First-principles data

## In₂GaAlSb₄ (space group Amm2), -0.5% biaxial strain in the (001) plane
DFT-PBEsol results
remark: without LO-TO splitting
ω_max(Γ): 300 cm^-1

## V10Ru (space group C2/m)
DFT-PBEsol results
remark: without LO-TO splitting
ω_max(Γ): 291 cm^-1